compound	system	theory	remark	core-level Al 2p3/2 binding-energy shift (relative to the substrate's own line) [eV]
bare amorphous Al2O3	surface Al atom (bonded to 3 O, and to O of the adsorbate; 0.2 Å below the adsorbate-free surface's top heavy atom) beside adsorbed atomic O, coverage 0.90 per nm²	PBEsol ΔSCF on r2SCAN+rVV10 geometries	one small patch, and a learned potential made the glass	-0.11